First-principles data

an O vacancy in a stack of amorphous Al2O3 between TiN(001) electrodes, 2.0 Å from the electrode's outer plane at interface 2, at a site bonded to 2 Al + 1 Ti, 8.6×10¹³ per cm² | DFT-r2SCAN (remark: one site in one model; not checked against measurements) | scavenging energy to move this site's O into the electrode (negative if favourable) (on an inner site of the electrode's N, which is pushed towards the interface or into it) 5.68 eV